{"compound": "Sb4P3As", "space_group": "Amm2", "system": "fixed In4P3As cell", "method": "PBE", "electronic density of states near the Fermi level (within about 0.2 eV) [states/eV per atom]": 0.449}
{"compound": "WMo2Si6", "space_group": "C222", "system": "-3% isotropic strain within the (001) plane", "method": "PET-MAD-S 1.6 (machine-learned potential)", "energy difference ΔE with respect to the unstrained lattice [meV atom⁻¹]": 31.93, "mean in-plane stress σ∥ (positive = tensile) [GPa]": -14.20}
{"compound": "SnTiO2Se", "space_group": "Pmm2", "method": "PET-MAD-S 1.6 (machine-learned potential)", "remark": "doubtful: it relaxed to a cell whose proportions differ from the given one's by over 8%", "atomic volume [Å³/atom]": 18}
{"compound": "CdZnAl4O8", "space_group": "F-43m", "method": "PBE", "remark": "doubtful: it includes the strain energy of another functional's geometry", "formation energy from the elements [eV/atom]": -2.5}
{"compound": "V2O2Te", "space_group": "I41md", "method": "r2SCAN", "remark": "doubtful: it includes the strain energy of another functional's geometry", "formation energy from the elements [eV/atom]": -1.6}
{"compound": "PdNiSi4", "space_group": "R-3m", "method": "MACE-MPA-0 (machine-learned potential)", "atomic volume [Å³/atom]": 15}
{"compound": "GaCu2Zn", "space_group": "P4/mmm", "system": "on the lattice of NiCu2Zn", "method": "optB86b-vdW", "electronic density of states near the Fermi level (within about 0.2 eV) [states/eV per atom]": 0.242, "Fermi velocity averaged over the Fermi surface [10⁵ m/s]": 11.57}
{"compound": "ZrVN2", "space_group": "P-3m1", "system": "-4.5% biaxial strain in the (0001) plane", "method": "PBEsol", "atomic volume [Å³/atom]": 10}
{"compound": "La2O3", "space_group": "P6/mmm", "system": "started as P321", "method": "PW91", "remark": "doubtful: it includes the strain energy of another functional's geometry", "E − E(P-3m1) [meV atom⁻¹]": 226.9}
{"compound": "ordered Cd0.5Hg0.5S", "space_group": "Cm", "system": "uniaxial [100] strain of -0.5%", "method": "AM05", "effective mass of electrons [mₑ]": 0.06}
{"compound": "ZrHfO4", "space_group": "R-3m", "method": "MACE-MPA-0 (machine-learned potential)", "second-order elastic constant C44 [GPa]": 166.9, "VRH Poisson's ratio": 0.328, "longitudinal sound speed in the polycrystalline material [km s⁻¹]": 6.621, "vt (polycrystal) [km s⁻¹]": 3.353, "ΘD (elastic) [K]": 500.8}
{"compound": "Al3NPAs", "space_group": "P3m1", "system": "uniaxial [0001] strain of -0.75%", "method": "MACE-MPA-0 (machine-learned potential)", "energy difference ΔE with respect to the unstrained lattice [meV atom⁻¹]": 0.540, "applied uniaxial stress (σ > 0 for tension) [GPa]": -1.274}
{"compound": "CsLuF4", "space_group": "R-3m", "method": "r2SCAN", "remark": "doubtful: it includes the strain energy of another functional's geometry", "formation energy from the elements [eV/atom]": -3.9}
{"compound": "Li2LaBiS4", "space_group": "C2/m", "method": "PBEsol", "avg. NN distance at the La site (6 neighbors) [Å]": 2.851}
{"compound": "Mg6SSe5", "space_group": "R3", "method": "optB88-vdW", "atomic volume [Å³/atom]": 26}
{"compound": "ordered Hf0.75Zr0.25Se2", "space_group": "P-4m2", "method": "PBE", "remark": "doubtful: the gap is so narrow that the bands may be inverted", "effective mass of electrons [mₑ]": 0.45}
{"compound": "ScNbN2Br2", "space_group": "P-6m2", "method": "rev-vdW-DF2", "incompressibility [GPa]": 57}
{"compound": "Zn2STe", "space_group": "P3m1", "system": "-0.75% uniaxial strain along [1-100]", "method": "PBEsol", "atomic volume [Å³/atom]": 23}
{"compound": "HfTaCrN3", "space_group": "Imm2", "method": "SevenNet-0 (machine-learned potential)", "remark": "without LO-TO splitting", "highest phonon wavenumber at q = 0 (without LO–TO splitting) [cm⁻¹]": 487}
{"compound": "HfTi3O8", "space_group": "Cmmm", "system": "+1.5% biaxial strain in the (010) plane", "method": "PBE", "lattice parameter a [Å]": 6.722, "b-axis length [Å]": 6.634, "unit-cell parameter c [Å]": 6.169, "density ρ [g/cm³]": 5.434, "mean nearest-neighbour distance [Å]": 1.992, "shortest Hf–X distance (X in the first shell) [Å]": 2.080}
{"compound": "Mg2SnSiN4", "space_group": "I-4", "system": "(001) in-plane biaxial strain of +4.5%, no out-of-plane cell relaxation", "method": "GLLB-SC", "calculated bandgap [eV]": 3.3}
{"compound": "Bi4PO4I", "space_group": "C2/m", "method": "PBE+D3", "incompressibility [GPa]": 48}
{"compound": "BaCaMg4As4", "space_group": "P2/m", "system": "-2.4% isotropic strain within the (001) plane", "method": "PBEsol", "lattice parameter a [Å]": 7.201, "b-axis length [Å]": 4.299, "unit-cell parameter c [Å]": 7.743, "density ρ [g/cm³]": 3.979, "mean nearest-neighbour distance [Å]": 2.729, "shortest Ba–X distance (X in the first shell) [Å]": 3.178}
{"compound": "WMoSe4", "space_group": "P-6m2", "method": "r2SCAN+D3(BJ)", "effective mass of electrons [mₑ]": 0.55}
{"compound": "Tb2NiAs2", "space_group": "P63/mmc", "method": "PBE", "lattice parameter a [Å]": 4.108, "unit-cell parameter c [Å]": 14.37}
{"compound": "Sr3Fe2O5Br2", "space_group": "I4/mmm", "system": "+1.5% biaxial strain in the (001) plane", "method": "PBE+D3(BJ)", "remark": "not the ground state", "ε⊥ (normal to the (001) plane) [%]": -2.118}
{"compound": "CoNi3B2", "space_group": "Fmm2", "system": "uniaxial [001] strain of +1.5%", "method": "PET-OMat-S (machine-learned potential)", "energy difference ΔE with respect to the unstrained lattice [meV atom⁻¹]": 1.887, "applied uniaxial stress (σ > 0 for tension) [GPa]": 4.658}
{"compound": "TiPt3Si4", "space_group": "Pm", "system": "at a pressure of 3 GPa", "method": "PBE", "atomic volume [Å³/atom]": 15}
{"compound": "ordered In0.75Ga0.25N", "space_group": "Pm", "system": "shear strain of +3% between the [001] and [010] directions", "method": "PBEsol", "energy difference ΔE with respect to the unstrained lattice [meV atom⁻¹]": 2.466, "shear stress σs [GPa]": 1.824}
{"compound": "NbWIr6", "space_group": "P-6m2", "system": "[0001] axis strained by +2%, remaining dimensions unchanged", "method": "WC", "electronic density of states near the Fermi level (within about 0.2 eV) [states/eV per atom]": 0.474}
{"compound": "scandium tantalate (ScTaO4)", "space_group": "P-4m2", "system": "fixed YTaO4 cell", "method": "PBE", "remark": "doubtful", "orientationally averaged effective hole mass (harmonic average) [mₑ]": 1.828}
{"compound": "In2B2P3As", "space_group": "Pm", "method": "PET-OMat-S (machine-learned potential)", "lowest optical-branch frequency at the BZ center (negative for an imaginary mode) [cm⁻¹]": 20.34}